DFT results

r²SCAN run on Cd3Zn4O7 (R3m), neutral Cd vacancy (site 2 of 3), 42-atom cell (remark: doubtful) finished: net spin moment of the cell = 1.992 μB
r²SCAN run on orthorhombic Fe4OF7 (Imm2), Os-for-Fe substitution (site 1 of 3), substituted fraction x = 1/12 (remark: doubtful: the moment doesn't fit the electron count, so bands are partly filled on this k-mesh) finished: net spin moment of the cell = 3.516 μB, largest spin moment on one atom = 3.814 μB
GAM run on orthorhombic Y2MnS4 (Cmc21), neutral S vacancy (site 3 of 4), supercell size: 28 atoms (remark: not the ground state) finished: net spin moment of the cell = 18 μB, largest spin moment on one atom = 4.423 μB
LDA run on cubic ordered ZnS0.25Se0.75 (P-43m), neutral Zn vacancy, supercell size: 32 atoms (remark: doubtful: the moment doesn't fit the electron count, so bands are partly filled on this k-mesh) finished: net spin moment of the cell = 0.865 μB, largest spin moment on one atom = 0.161 μB
r2SCAN+rVV10 run on cotunnite-type MnF2, neutral Mn vacancy, supercell size: 24 atoms (remark: not the ground state) finished: net spin moment of the cell = 33 μB, largest spin moment on one atom = 4.373 μB
PBEsol+SOC run on InGaZnO4 (R3m), W substituting for Ga, 1 in 4 (remark: doubtful: the moment doesn't fit the electron count, so bands are partly filled on this k-mesh) finished: net spin moment of the cell = 1.756 μB, largest spin moment on one atom = 1.273 μB, largest orbital moment on one atom, in size = 0.046 μB
HLE17 run on tetragonal ordered Ga0.75Al0.25N (I-42m), neutral N vacancy, supercell size: 32 atoms (remark: doubtful) finished: net spin moment of the cell = 0.273 μB, largest spin moment on one atom = 0.074 μB
r²SCAN run on Mg2SiO4 (Cmc21), Bi substituting for Mg (4-fold site), 1 in 20 finished: net spin moment of the cell = 1 μB, largest spin moment on one atom = 0.099 μB